HISS gives vacant O site near the boundary between non-crystalline ZrO₂ and non-crystalline Al₂O₃ (4.1 Å into the amorphous Al2O3 from interface 1, at a site bonded to 3 Al) (remark: one site in one model; includes a wider rearrangement of the stack; not converged with the cell's size; the same calculation in HSE06 missed its lab check) a +1/0 trap level above the valence band edge of amorphous ZrO₂ of 5.01 eV.